Relaxed structures from a DFT study of these cases:
- tricarbonyl(trimethylenemethane)ruthenium adsorbed on a full inhibitor layer of octylphosphonic acid (bound by OctPO3H2 → PC8H18O3* + ½ H2; 5.7 per nm²) on bare Ru(0001)
- the reaction [C8H19O3P]* + Ru(tmm)(CO)3 → [C8H19O3P]Ru(tmm)(CO)2* + CO (Ru(tmm)(CO)3 = tricarbonyl(trimethylenemethane)ruthenium) at a full inhibitor layer of octylphosphonic acid (bound by OctPO3H2 → PC8H18O3* + ½ H2; 5.7 per nm²) on bare Ru(0001)
- the reaction Ru(tmm)(CO)3 → Ru(tmm)(CO)2* + CO* (Ru(tmm)(CO)3 = tricarbonyl(trimethylenemethane)ruthenium) at a full inhibitor layer of octylphosphonic acid (bound by OctPO3H2 → PC8H18O3* + ½ H2; 5.7 per nm²) on bare Ru(0001)
- the reaction Ru(tmm)(CO)3 → C7H5O3Ru* + H* (by C-H scission; Ru(tmm)(CO)3 = tricarbonyl(trimethylenemethane)ruthenium) at a full inhibitor layer of octylphosphonic acid (bound by OctPO3H2 → PC8H18O3* + ½ H2; 5.7 per nm²) on bare Ru(0001)
- tricarbonyl(trimethylenemethane)ruthenium adsorbed on a full inhibitor layer of octylphosphonic acid (bound by OctPO3H2 → PC8H18O3* + ½ H2; 5.7 per nm²), less one molecule per cell, on bare Ru(0001)
- the reaction Ru(tmm)(CO)3 → C7H5O3Ru* + H* (by C-H scission; Ru(tmm)(CO)3 = tricarbonyl(trimethylenemethane)ruthenium) at a full inhibitor layer of octylphosphonic acid (bound by OctPO3H2 → PC8H18O3* + ½ H2; 5.7 per nm²), less one molecule per cell, on bare Ru(0001)
- the reaction Ru(tmm)(CO)3 → Ru(tmm)(CO)2* + CO* (Ru(tmm)(CO)3 = tricarbonyl(trimethylenemethane)ruthenium) at a full inhibitor layer of octylphosphonic acid (bound by OctPO3H2 → PC8H18O3* + ½ H2; 5.7 per nm²), less one molecule per cell, on bare Ru(0001)
- the reaction [C8H18O3P]* + Ru(tmm)(CO)3 → [C8H18O3P]Ru(tmm)(CO)2* + CO (Ru(tmm)(CO)3 = tricarbonyl(trimethylenemethane)ruthenium) at a full inhibitor layer of octylphosphonic acid (bound by OctPO3H2 → PC8H18O3* + ½ H2; 5.7 per nm²), less one molecule per cell, on bare Ru(0001)

They can include metastable forms and reference structures, such as a clean host or a free molecule. Learned potentials proposed many of the starting structures, and made any amorphous part.

A slab (C79H168O30P9Ru101), relaxed in r2SCAN+rVV10 with the first 50 atoms held:
387
Lattice="13.485 0 0 -6.7425 11.6784 0 0 0 45" pbc="T T F"
Ru 0 1.557 6
Ru 2.697 1.557 6
Ru 5.394 1.557 6
Ru 8.091 1.557 6
Ru 10.788 1.557 6
Ru -1.349 3.893 6
Ru 1.348 3.893 6
Ru 4.045 3.893 6
Ru 6.742 3.893 6
Ru 9.439 3.893 6
Ru -2.697 6.229 6
Ru 0 6.229 6
Ru 2.697 6.229 6
Ru 5.394 6.229 6
Ru 8.091 6.229 6
Ru -4.046 8.564 6
Ru -1.349 8.564 6
Ru 1.348 8.564 6
Ru 4.045 8.564 6
Ru 6.742 8.564 6
Ru -5.394 10.9 6
Ru -2.697 10.9 6
Ru 0 10.9 6
Ru 2.697 10.9 6
Ru 5.394 10.9 6
Ru 1.348 0.779 8.126
Ru 4.045 0.779 8.126
Ru 6.742 0.779 8.126
Ru 9.439 0.779 8.126
Ru 12.136 0.779 8.126
Ru 0 3.114 8.126
Ru 2.697 3.114 8.126
Ru 5.394 3.114 8.126
Ru 8.091 3.114 8.126
Ru 10.788 3.114 8.126
Ru -1.349 5.45 8.126
Ru 1.348 5.45 8.126
Ru 4.045 5.45 8.126
Ru 6.742 5.45 8.126
Ru 9.439 5.45 8.126
Ru -2.697 7.786 8.126
Ru 0 7.786 8.126
Ru 2.697 7.786 8.126
Ru 5.394 7.786 8.126
Ru 8.091 7.786 8.126
Ru -4.046 10.121 8.126
Ru -1.349 10.121 8.126
Ru 1.348 10.121 8.126
Ru 4.045 10.121 8.126
Ru 6.742 10.121 8.126
Ru 2.7 1.549 10.234
Ru 5.391 1.559 10.247
Ru 8.104 1.555 10.244
Ru -1.353 3.898 10.25
Ru 1.35 3.892 10.23
Ru 4.054 3.902 10.247
Ru -5.397 10.895 10.25
Ru -0.001 10.889 10.248
Ru -0.005 1.551 10.254
Ru 10.784 1.558 10.267
Ru 6.746 3.898 10.259
Ru 9.442 3.903 10.257
Ru -2.695 6.239 10.275
Ru -0.005 6.228 10.251
Ru 2.704 6.225 10.264
Ru 5.399 6.234 10.282
Ru 8.094 6.235 10.277
Ru -4.046 8.557 10.274
Ru -1.36 8.557 10.269
Ru 1.348 8.558 10.255
Ru 4.053 8.558 10.276
Ru 6.742 8.553 10.27
Ru -2.696 10.896 10.256
Ru 2.702 10.898 10.259
Ru 5.393 10.896 10.256
Ru 2.7 3.102 12.233
Ru 1.361 0.781 12.271
Ru 4.059 0.784 12.289
Ru 6.749 0.79 12.251
Ru 9.43 0.77 12.317
Ru 12.124 0.782 12.299
Ru 0.012 3.124 12.27
Ru 5.395 3.104 12.278
Ru 8.115 3.097 12.261
Ru 10.81 3.143 12.292
Ru 1.329 5.427 12.259
Ru 6.756 5.447 12.324
Ru -1.343 5.454 12.27
Ru 4.05 5.45 12.308
Ru 9.455 5.469 12.323
Ru -0.005 7.774 12.293
Ru 2.695 7.768 12.302
Ru 5.415 7.778 12.344
Ru 8.086 7.786 12.297
Ru -4.048 10.133 12.289
Ru -1.34 10.12 12.285
Ru 1.351 10.094 12.272
Ru 4.055 10.123 12.298
Ru 6.741 10.12 12.28
Ru -2.719 7.79 12.356
O 2.724 3.071 14.273
O 8.239 3.056 14.308
O 1.149 5.359 14.34
O 1.44 9.988 14.33
O 6.779 10.225 14.338
O 1.385 0.748 14.407
O 4.242 0.789 14.403
O 6.712 0.834 14.438
O 12.05 0.904 14.413
O 11.064 3.3 14.403
O 0.103 7.67 14.433
O -1.267 10.246 14.354
O 9.237 0.57 14.524
O 0.042 2.951 14.541
O 6.893 5.126 14.531
O 3.956 5.337 14.521
O 9.384 5.375 14.507
O 3.981 10.161 14.459
O -4.178 10.28 14.549
H 0.756 2.256 14.64
O 5.236 3.242 14.605
H 5.937 3.992 14.615
H 7.715 0.716 14.653
H 3.279 6.703 14.749
O 2.579 7.436 14.704
O 5.227 8.029 14.698
O -3.152 8.088 14.692
H 4.718 8.931 14.696
H -3.921 9.285 14.733
P 12.09 2.325 14.926
P 3.802 3.876 14.938
P 8.252 4.441 14.924
P 2.63 10.755 14.896
P -5.546 11.005 14.911
P -1.316 11.663 14.884
P 1.166 6.727 14.972
H -2.996 5.742 15.449
H -0.613 8.371 15.516
H 6.149 5.72 15.681
O 7.556 7.997 15.832
P -2.562 7.744 16.041
P 6.107 7.765 15.999
O -2.356 6.195 16.117
O 5.768 6.291 16.421
O -1.196 8.415 16.354
C 11.973 2.254 16.713
C 3.408 3.591 16.67
H 2.314 3.669 16.675
C 8.235 4.066 16.691
C 0.982 6.415 16.734
C 2.396 10.563 16.671
C -5.87 11.019 16.673
H 6.531 11.182 16.665
C -1.332 11.52 16.676
H 3.609 2.52 16.798
H 8.924 3.218 16.778
H -0.062 6.105 16.835
H 1.306 10.55 16.783
H 10.911 2.05 16.87
H 7.235 3.642 16.853
H 1.579 5.515 16.906
H 2.72 9.546 16.896
H -0.839 10.572 16.904
H -2.393 11.343 16.893
H 12.499 1.352 17.032
H -5.732 9.989 17.006
H -1.503 4.368 17.2
H -3.647 9.426 17.217
H 5.3 9.696 17.213
H 1.35 1.355 17.323
H 5.547 1.92 17.314
H 9.391 0.877 17.439
H -4.483 7.904 17.446
H 4.28 8.271 17.388
C -3.497 8.363 17.44
C 5.317 8.618 17.376
H 7.033 1.013 17.5
H 8.03 6.047 17.528
C 5.943 0.939 17.592
C -1.094 3.433 17.588
H -0.002 3.536 17.583
H 3.815 5.471 17.641
H 0.854 8.414 17.555
H 4.074 11.546 17.624
H 2.582 0.174 17.726
C 1.499 0.321 17.654
C 2.98 11.538 17.677
H 5.085 4.303 17.841
C 3.995 4.406 17.808
C 8.54 5.109 17.759
H 9.613 5.32 17.768
C 1.328 7.46 17.786
H 2.411 7.628 17.798
C 6.002 8.246 18.694
H -1.738 8.593 18.676
H 7.048 8.573 18.669
H 6.027 7.154 18.784
C -2.761 8.218 18.771
H 13.25 0.213 18.914
C 0.851 0.081 19.017
C 5.547 0.591 19.026
C -1.598 3.172 19.006
H 10.789 3.155 18.982
H -2.682 7.156 19.033
H 4.45 0.578 19.083
H 2.297 4.028 19.069
C 3.393 3.978 19.137
H 7.003 4.526 19.139
C 8.098 4.607 19.128
H -0.205 6.805 19.123
H 1.432 11.162 19.11
C 2.529 11.158 19.08
C 0.874 6.991 19.161
H -0.886 11.234 19.233
H 12.186 2.158 19.301
H 3.626 2.922 19.325
H 8.472 3.585 19.282
H 2.824 10.121 19.272
H -5.754 10.703 19.277
H 1.337 6.023 19.385
H -3.483 10.04 19.657
H -1.492 5.148 19.879
H 4.265 8.508 19.926
C 5.314 8.829 19.921
C -3.457 8.969 19.9
H 5.299 9.925 19.855
H 9.507 1.403 20.036
H 1.139 1.99 19.994
H 5.783 2.529 19.954
H -4.502 8.644 19.971
C 6.078 1.488 20.135
H 7.175 1.48 20.134
C -1.147 4.13 20.098
H -0.051 4.18 20.124
H 3.597 5.873 20.141
H 8.213 6.512 20.127
H 0.676 8.923 20.098
C 9.802 0.358 20.201
H 10.901 0.354 20.188
C 1.34 0.927 20.18
H 2.43 0.833 20.277
C 3.86 4.82 20.314
C 8.551 5.48 20.287
H 9.648 5.518 20.307
C 1.173 7.962 20.292
H 2.248 8.18 20.32
H 4.957 4.79 20.374
C 5.967 8.403 21.228
H 7.024 8.704 21.221
C -2.777 8.768 21.245
H -1.732 9.101 21.179
H 5.965 7.306 21.293
H 13.074 0.585 21.38
H 10.718 3.661 21.432
C 0.679 0.486 21.48
H 4.454 1.046 21.467
C 5.553 1.031 21.492
C -1.67 3.681 21.458
H -2.741 7.693 21.47
H -1.362 2.641 21.623
H 2.17 4.374 21.564
C 3.267 4.353 21.634
H 6.941 4.99 21.624
C 8.039 4.978 21.629
H -0.333 7.192 21.608
C 0.738 7.421 21.643
H -5.876 11.092 21.623
H 1.47 11.552 21.565
C 2.568 11.569 21.563
H -0.914 11.656 21.647
H 2.88 10.529 21.716
H 3.531 3.3 21.796
H 8.322 3.924 21.752
H 1.241 6.462 21.824
H -3.464 10.574 22.2
H -4.522 9.192 22.425
C -3.467 9.492 22.392
H 5.296 10.077 22.408
H 5.757 2.905 22.536
H -1.557 5.553 22.532
H 4.231 8.683 22.462
C 5.288 8.98 22.463
H 9.491 1.783 22.575
H 0.913 2.304 22.621
C -1.213 4.517 22.645
H 0.499 9.314 22.645
C 9.801 0.74 22.724
H 10.899 0.757 22.726
C 1.14 1.235 22.721
H 7.124 1.829 22.734
C 6.028 1.851 22.681
H -0.116 4.568 22.661
H 3.438 6.227 22.687
H 8.272 6.833 22.7
H 2.234 1.166 22.803
C 3.712 5.173 22.835
H 9.642 5.747 22.839
C 8.545 5.776 22.821
C 1.011 8.355 22.811
H 4.809 5.155 22.902
H 2.081 8.595 22.853
C -2.829 9.213 23.745
H -1.778 9.53 23.724
H 5.916 7.435 23.818
C 5.93 8.532 23.768
H 6.99 8.82 23.766
H 12.901 0.761 23.911
H 4.346 1.387 23.928
H -2.817 8.128 23.919
C 0.508 0.692 23.996
C 5.441 1.357 23.998
H -1.395 2.907 24.048
H 10.675 3.926 23.952
C -1.714 3.952 23.968
H 8.207 0.207 24.067
H 5.702 0.299 24.136
C 9.304 0.253 24.078
H 2.025 4.69 24.07
C 3.12 4.672 24.145
H 6.91 5.33 24.139
C 8.005 5.264 24.149
H -0.492 7.521 24.088
C 0.572 7.769 24.145
H -6.009 11.3 24.076
H 8.234 4.195 24.243
H 2.902 10.902 24.237
H 3.39 3.619 24.282
H 1.093 6.82 24.309
H -3.56 10.977 24.726
H -4.588 9.573 24.919
C -3.54 9.896 24.904
H 4.204 8.801 25.017
C 5.261 9.096 25.015
H 5.273 10.192 24.971
H 9.449 2.172 25.075
H 5.657 3.221 25.081
C 9.771 1.137 25.225
C 5.901 2.162 25.204
H 0.743 2.48 25.2
C -1.236 4.725 25.188
H -0.144 4.743 25.242
H -1.572 5.765 25.156
H 3.29 6.537 25.24
H 0.314 9.664 25.159
H 10.861 1.143 25.301
C 0.973 1.413 25.253
H 6.983 2.086 25.335
C 3.571 5.486 25.348
C 8.559 6.021 25.346
H 8.35 7.091 25.26
C 0.816 8.707 25.316
H 2.056 1.32 25.378
H 9.643 5.9 25.413
H 1.883 8.918 25.437
H 4.659 5.45 25.458
H 0.497 1.01 26.149
H 5.431 1.811 26.125
H -1.609 4.281 26.114
H 9.372 0.804 26.183
H 3.131 5.121 26.277
H 8.126 5.671 26.286
H 0.45 8.286 26.256
C 5.931 8.62 26.296
H 6.975 8.944 26.335
C -2.895 9.606 26.251
H -1.864 9.967 26.277
H 5.92 7.529 26.359
H -2.875 8.53 26.449
H -3.437 10.087 27.069
H 5.434 9.008 27.187
O 0.35 11.353 27.323
O 11.748 0.043 27.781
O 2.948 7.531 27.933
C 1.223 10.958 27.949
C 4.093 11.192 28.224
C 2.83 8.598 28.328
Ru 2.62 10.337 29.098
C 9.085 0.198 30.703
H 8.122 0.691 30.671
H 9.944 0.84 30.847
C 1.297 9.703 30.79
H 0.309 10.147 30.762
H 1.337 8.643 31.003
C 3.691 9.901 31.019
H 3.785 8.844 31.238
C 2.41 10.522 31.158
H 4.58 10.499 31.17

A slab (C79H168O30P9Ru101), relaxed in r2SCAN+rVV10 with the first 50 atoms held:
387
Lattice="13.485 0 0 -6.7425 11.6784 0 0 0 45" pbc="T T F"
Ru 0 1.557 6
Ru 2.697 1.557 6
Ru 5.394 1.557 6
Ru 8.091 1.557 6
Ru 10.788 1.557 6
Ru -1.349 3.893 6
Ru 1.348 3.893 6
Ru 4.045 3.893 6
Ru 6.742 3.893 6
Ru 9.439 3.893 6
Ru -2.697 6.229 6
Ru 0 6.229 6
Ru 2.697 6.229 6
Ru 5.394 6.229 6
Ru 8.091 6.229 6
Ru -4.046 8.564 6
Ru -1.349 8.564 6
Ru 1.348 8.564 6
Ru 4.045 8.564 6
Ru 6.742 8.564 6
Ru -5.394 10.9 6
Ru -2.697 10.9 6
Ru 0 10.9 6
Ru 2.697 10.9 6
Ru 5.394 10.9 6
Ru 1.348 0.779 8.126
Ru 4.045 0.779 8.126
Ru 6.742 0.779 8.126
Ru 9.439 0.779 8.126
Ru 12.136 0.779 8.126
Ru 0 3.114 8.126
Ru 2.697 3.114 8.126
Ru 5.394 3.114 8.126
Ru 8.091 3.114 8.126
Ru 10.788 3.114 8.126
Ru -1.349 5.45 8.126
Ru 1.348 5.45 8.126
Ru 4.045 5.45 8.126
Ru 6.742 5.45 8.126
Ru 9.439 5.45 8.126
Ru -2.697 7.786 8.126
Ru 0 7.786 8.126
Ru 2.697 7.786 8.126
Ru 5.394 7.786 8.126
Ru 8.091 7.786 8.126
Ru -4.046 10.121 8.126
Ru -1.349 10.121 8.126
Ru 1.348 10.121 8.126
Ru 4.045 10.121 8.126
Ru 6.742 10.121 8.126
Ru 2.7 1.55 10.232
Ru 8.098 1.555 10.245
Ru -1.352 3.899 10.248
Ru 1.351 3.893 10.229
Ru 4.055 3.901 10.249
Ru -5.399 10.895 10.25
Ru -0.005 1.552 10.254
Ru 5.397 1.556 10.253
Ru 10.789 1.562 10.261
Ru 6.746 3.898 10.261
Ru 9.442 3.904 10.257
Ru -2.696 6.239 10.276
Ru -0.004 6.23 10.251
Ru 2.706 6.227 10.265
Ru 5.399 6.233 10.283
Ru 8.094 6.235 10.278
Ru -4.046 8.556 10.274
Ru -1.361 8.557 10.269
Ru 1.349 8.558 10.257
Ru 4.053 8.559 10.278
Ru 6.742 8.553 10.27
Ru -2.696 10.896 10.255
Ru -0.001 10.893 10.253
Ru 2.703 10.894 10.257
Ru 5.393 10.895 10.257
Ru 2.7 3.104 12.233
Ru 1.361 0.781 12.27
Ru 4.056 0.784 12.286
Ru 6.755 0.784 12.278
Ru 9.445 0.776 12.286
Ru 12.124 0.784 12.296
Ru 0.014 3.126 12.269
Ru 5.396 3.102 12.282
Ru 8.114 3.095 12.263
Ru 10.813 3.146 12.289
Ru 1.33 5.428 12.259
Ru 4.051 5.449 12.31
Ru 6.756 5.447 12.327
Ru -1.342 5.455 12.269
Ru 9.454 5.467 12.325
Ru -0.004 7.776 12.291
Ru 2.697 7.769 12.305
Ru 5.415 7.778 12.343
Ru 8.084 7.785 12.296
Ru -4.052 10.132 12.287
Ru -1.346 10.121 12.288
Ru 1.351 10.099 12.272
Ru 4.052 10.127 12.303
Ru 6.738 10.12 12.28
Ru -2.72 7.791 12.358
O 8.254 3.043 14.317
O 2.717 3.076 14.272
O 1.147 5.362 14.342
O 1.418 10.009 14.348
O -1.321 10.249 14.33
O 6.765 10.226 14.341
O 1.372 0.746 14.405
O 4.201 0.783 14.36
O 6.726 0.769 14.407
O 12.04 0.912 14.414
O 11.069 3.308 14.405
O 0.108 7.677 14.428
O 0.047 2.95 14.542
O 6.897 5.108 14.539
O 3.958 5.336 14.525
O 9.385 5.37 14.509
O 3.97 10.208 14.503
O -4.193 10.276 14.543
O 9.271 0.598 14.583
H 0.758 2.25 14.638
O 5.23 3.232 14.606
H 5.937 3.975 14.623
H 8.295 0.875 14.651
O 2.58 7.438 14.712
O 5.227 8.027 14.714
O -3.159 8.083 14.686
H 4.756 8.928 14.711
H -3.93 9.285 14.732
P 5.44 0.021 14.83
H 3.278 6.702 14.753
P 12.094 2.332 14.927
P 3.799 3.874 14.939
P 8.26 4.431 14.931
P 2.607 10.713 14.948
P -5.556 11.004 14.912
P 1.163 6.73 14.974
H -2.988 5.745 15.449
H -0.617 8.394 15.504
H 6.164 5.714 15.679
O 7.558 8.002 15.845
P -2.56 7.749 16.034
P 6.112 7.759 16.016
O -2.348 6.2 16.113
O -1.196 8.426 16.342
O 5.779 6.283 16.422
C -1.369 11.551 16.629
C 11.979 2.258 16.715
C 3.405 3.589 16.672
H 2.311 3.671 16.678
C 8.25 4.062 16.699
C 0.975 6.416 16.736
C 2.359 10.566 16.716
C -5.875 11.019 16.675
H 6.525 11.176 16.671
H 3.604 2.518 16.799
H 8.947 3.22 16.791
H -0.07 6.106 16.834
H 1.269 10.577 16.823
H -2.436 11.407 16.834
H 10.918 2.05 16.876
H 7.254 3.63 16.866
H 1.573 5.517 16.907
H -0.905 10.591 16.864
H 12.509 1.357 17.031
H 2.667 9.548 16.957
H -5.73 9.989 17.009
H -1.503 4.371 17.204
H -3.639 9.433 17.212
H 5.297 9.685 17.23
H 1.341 1.356 17.322
H 5.553 1.941 17.288
H 4.279 8.256 17.401
C -3.49 8.37 17.436
C 5.315 8.607 17.393
H 9.384 0.885 17.467
H 7.022 1.008 17.451
H 8.037 6.047 17.526
H -4.476 7.91 17.451
C 5.931 0.95 17.554
C -1.089 3.437 17.591
H 0.002 3.543 17.581
H 3.818 5.47 17.639
H 0.831 8.41 17.561
H 4.061 11.542 17.635
H 2.577 0.179 17.722
C 1.494 0.323 17.654
C 2.968 11.545 17.704
H 5.086 4.297 17.836
C 3.997 4.403 17.807
C 8.551 5.113 17.761
H 9.623 5.329 17.767
C 1.318 7.461 17.788
H 2.399 7.639 17.793
C 6 8.237 18.713
H -1.725 8.603 18.664
H 7.046 8.564 18.685
H 6.023 7.145 18.806
C -2.748 8.228 18.765
H 13.249 0.214 18.921
C 0.851 0.085 19.019
C 5.544 0.599 18.99
H 10.8 3.149 18.99
C -1.587 3.174 19.01
H -2.669 7.167 19.03
H 4.447 0.59 19.054
H 2.303 4.037 19.077
C 3.399 3.98 19.139
H 7.019 4.532 19.148
C 8.114 4.617 19.134
H -0.198 6.793 19.138
C 2.53 11.177 19.114
C 0.878 6.991 19.167
H -0.891 11.241 19.192
H 1.433 11.182 19.153
H 12.206 2.163 19.306
H 3.627 2.923 19.327
H 8.492 3.597 19.294
H 2.826 10.141 19.311
H -5.749 10.708 19.282
H 1.355 6.029 19.392
H -3.464 10.053 19.646
H 5.792 2.535 19.917
H -1.493 5.154 19.875
H 4.264 8.504 19.947
C 5.313 8.827 19.937
C -3.439 8.983 19.893
H 5.295 9.922 19.863
H 1.143 1.998 19.987
H -4.484 8.66 19.969
H 9.517 1.427 20.055
C 6.084 1.494 20.096
H 7.181 1.482 20.09
C -1.141 4.139 20.098
H -0.045 4.196 20.122
H 3.623 5.877 20.135
H 8.225 6.529 20.12
H 0.666 8.925 20.094
C 9.813 0.384 20.225
H 10.911 0.377 20.204
C 1.345 0.936 20.177
H 2.435 0.843 20.268
C 3.878 4.822 20.312
C 8.566 5.499 20.287
H 9.664 5.541 20.304
C 1.174 7.971 20.291
H 2.247 8.201 20.312
H 4.974 4.783 20.368
C 5.971 8.414 21.246
H 7.027 8.715 21.232
C -2.754 8.788 21.237
H -1.709 9.119 21.166
H 5.97 7.317 21.322
H 13.085 0.6 21.387
H 4.467 1.061 21.44
H 10.728 3.671 21.437
C 0.69 0.501 21.483
C 5.566 1.043 21.458
C -1.659 3.694 21.461
H -2.719 7.714 21.468
H -1.348 2.655 21.629
H 2.189 4.396 21.57
C 3.286 4.367 21.636
H 6.96 5.015 21.631
C 8.059 5.006 21.633
H -0.318 7.197 21.621
C 0.751 7.434 21.649
H -5.864 11.108 21.629
H 1.487 11.589 21.599
C 2.585 11.6 21.591
H -0.903 11.667 21.616
H 2.893 10.56 21.744
H 3.543 3.313 21.805
H 8.344 3.953 21.764
H 1.263 6.481 21.832
H -3.438 10.599 22.182
H -4.496 9.219 22.419
C -3.44 9.519 22.382
H 5.298 10.101 22.405
H 5.785 2.921 22.491
H -1.546 5.57 22.525
H 4.241 8.702 22.488
C 5.296 9.005 22.477
H 9.522 1.814 22.605
C 6.052 1.867 22.641
H 0.934 2.326 22.611
C -1.202 4.535 22.644
H 0.507 9.334 22.638
C 9.829 0.769 22.749
H 10.927 0.781 22.744
C 1.158 1.256 22.717
H 7.148 1.84 22.688
H -0.105 4.586 22.659
H 3.475 6.248 22.672
H 8.289 6.869 22.689
H 2.252 1.184 22.796
C 3.741 5.193 22.829
C 8.565 5.814 22.818
H 9.663 5.788 22.834
C 1.023 8.379 22.809
H 2.093 8.623 22.846
H 4.838 5.167 22.894
C -2.799 9.251 23.735
H -1.749 9.568 23.709
C 5.951 8.582 23.784
H 7.012 8.869 23.764
H 12.92 0.794 23.912
H 4.375 1.418 23.901
H 5.938 7.486 23.859
H -2.786 8.167 23.917
C 0.527 0.723 23.997
C 5.47 1.384 23.964
C -1.702 3.977 23.969
H 10.686 3.954 23.955
H 8.241 0.249 24.102
H 5.728 0.326 24.109
C 9.337 0.279 24.104
H -1.387 2.931 24.053
H 2.054 4.732 24.071
C 3.148 4.711 24.145
H 6.934 5.37 24.142
H -0.472 7.548 24.098
C 0.592 7.8 24.148
H -5.993 11.331 24.082
C 8.03 5.31 24.151
H 2.922 10.921 24.25
H 3.415 3.658 24.296
H 8.266 4.244 24.254
H 1.117 6.853 24.317
H -3.532 11.022 24.701
H -4.557 9.617 24.906
C -3.51 9.943 24.889
H 5.299 10.27 24.95
H 5.698 3.256 25.032
C 5.298 9.175 25.026
H 9.521 2.184 25.122
H 4.244 8.871 25.056
C 0.993 1.449 25.249
C 5.939 2.197 25.162
H 0.763 2.516 25.192
C -1.221 4.754 25.186
H -0.129 4.77 25.237
H -1.555 5.793 25.15
H 3.328 6.59 25.213
H 8.362 7.149 25.247
H 0.33 9.7 25.155
C 9.828 1.144 25.255
H 10.92 1.133 25.322
H 7.022 2.119 25.289
C 3.603 5.539 25.337
C 8.581 6.082 25.341
C 0.839 8.745 25.313
H 2.076 1.356 25.375
H 4.69 5.499 25.45
H 9.666 5.971 25.405
H 1.905 8.962 25.425
H 0.516 1.051 26.148
H 5.473 1.856 26.088
H -1.592 4.312 26.114
H 9.434 0.803 26.214
C -2.865 9.666 26.239
H 3.159 5.191 26.271
H 8.154 5.735 26.284
H 0.481 8.328 26.257
C 5.994 8.745 26.31
H 7.04 9.067 26.312
H -1.837 10.034 26.264
H 5.982 7.657 26.415
H -2.838 8.592 26.445
H -3.411 10.149 27.052
H 5.519 9.17 27.195
O 0.376 11.401 27.313
O 11.74 0.18 27.949
O 3.063 7.627 27.867
C 1.233 11.003 27.958
C 2.895 8.672 28.299
C 4.087 11.292 28.349
Ru 2.604 10.37 29.133
H 7.989 0.626 30.735
C 1.232 9.635 30.744
H 0.235 10.054 30.694
C 8.964 0.157 30.784
H 1.292 8.568 30.916
H 9.8 0.815 30.987
C 3.609 9.883 31.074
C 2.308 10.466 31.188
H 3.722 8.821 31.254
H 4.476 10.496 31.285
